PtNi3GeSi3 [#6]; r2SCAN; V/N 13.1 Å3/atom
Sn3GeSi8 [#1]; PBEsol; V/N 23.4 Å3/atom
TiHfGe2Si2 [#5], (100) face, 6.6 Å thick film; PBE; average nearest-neighbor distance ⟨d_NN⟩ 2.627 Å; separation of the film's two opposite outermost atomic planes 4.625 Å; minimum atomic pair distance r_min 2.529 Å
CuPt-ordered Ga2AsSb [R3m], neutral Sb vacancy, 52-atom cell; r2SCAN; D(E) averaged from about 0.4 eV below to about 0.4 eV above E_F 0.086 states/eV per atom
zinc-blende CdS [F-43m]; RPBE+D3; electron effective mass m* 0.14 mₑ; vs expt.: CdS (P63mc): electron mass 0.2 m_e (300 K)
VNbN2 [#174], point defect Vac_{Nb}^{0} (site 1 of 3), 36-atom simulation cell, with respect to the elemental phases; vdW-DF (remark: doubtful: it includes the strain energy of another functional's geometry); E_f 1.62 eV
NiAs-type SnIr, (10-10) face, 6.9 Å thick film; PET-OMat-S (machine-learned potential); specific surface energy 1.05 J m⁻²
InAu3, thin (100)-oriented layer, thickness t ≈ 7 Å; PBE; workfunction 4.76 eV
SnSi5C6 [P3m1], neutral Li interstitial, 48-atom cell; HSE06 (remark: doubtful); calculated width of the largest electronic gap close to E_F 1.413 eV; total spin magnetic moment of the cell 0.500 Bohr magnetons; largest on-site spin moment 0.009 Bohr magnetons
Si3Ge2Sn [#156], (11-20) face, H-terminated 6.1 Å slab; RPBE (remark: doubtful: it includes the strain energy of another functional's geometry); excess energy per unit surface area vs. the bulk and free H2 molecules 0.030 J m⁻²
Pt2Mo, thin (001)-oriented layer, ~12 Å thick, outermost Pt replaced by Pd; PBEsol; workfunction 5.18 eV
TiHfSe4 [#164], point defect V_{Ti}^{0}, 24-atom simulation cell, with respect to the elemental phases; rev-vdW-DF2 (remark: doubtful: it includes the strain energy of another functional's geometry); E_f 5.56 eV
FeNi [#166], (10-10) face, 5.8 Å thick film; PBE; specific surface energy 2.22 J m⁻²
rhombohedral trinickel carbide, (10-10) face, 3.9 Å thick film; PBEsol; average nearest-neighbor distance ⟨d_NN⟩ 1.800 Å; separation of the film's two opposite outermost atomic planes 2.640 Å; minimum atomic pair distance r_min 1.770 Å
MgCa2Li [#225], point defect Ag_{Li}, 1 in every 8 substituted; PBE; D(E) averaged from about 0.4 eV below to about 0.4 eV above E_F 0.903 states/eV per atom
NiPt2Co2Fe5 [#10]; PBEsol (remark: doubtful); D(E) averaged from about 0.4 eV below to about 0.4 eV above E_F 0.887 states/eV per atom; spin polarization P close to the Fermi level -42.51 %
CoRuTaTi [#99], (110) face, 6.5 Å thick film; PBE; D(E) averaged from about 0.2 eV below to about 0.2 eV above E_F 0.796 states/eV per atom; spin polarization P close to the Fermi level 19.21 %; largest on-site spin moment 1.092 Bohr magnetons
rutile vanadium(IV) oxide [#136], (100) face, 4.5 Å thick film; PBEsol; workfunction 5.45 eV; vs expt.: VO2 (P21/c): work function 4.81 eV
B1 columbium carbide, (001) face, 11.2 Å thick film; r2SCAN; workfunction 3.64 eV; vs expt.: NbC (Fm-3m): work function 3.8 eV
Ag2BrI [#12]; PBE; cell parameter a 14.10 Å; b lattice parameter 4.278 Å; unit-cell parameter c 11.92 Å; density ρ 6.457 g/cm³; average nearest-neighbor distance ⟨d_NN⟩ 2.896 Å; β angle of the conventional unit cell 114.9 °
TaNbP2 [Pmm2], (010) surface, 11.6 Å film; SevenNet-0 (machine-learned potential); specific surface energy 2.06 J m⁻²
Ga2InSb3 [#8]; SevenNet-0 (machine-learned potential); lowest q = 0 optical phonon frequency ν_opt (minus sign if imaginary) 48.55 cm⁻¹
orthorhombic strontium zirconium trioxide [#62], (001) face, 8.6 Å thick film; r2SCAN; average nearest-neighbor distance ⟨d_NN⟩ 2.122 Å; separation of the film's two opposite outermost atomic planes 7.641 Å; minimum atomic pair distance r_min 1.925 Å
Si3C2Ge [#4]; optB88-vdW; D(E) averaged from about 0.4 eV below to about 0.4 eV above E_F 0.176 states/eV per atom